First-principles data

Calculations on the (010) surface of GeSi4C [Imm2] (5.5 Å film) with r²SCAN (remark: doubtful: it includes the strain energy of another functional's geometry) yield a surface formation energy of 1.5 J/m^2.
Calculations on the (100) surface of α-PbO2-type GeO2 [Pbcn] (6.5 Å film) with rigid-ion Morse (force field) yield a surface formation energy of 2.8 J/m^2.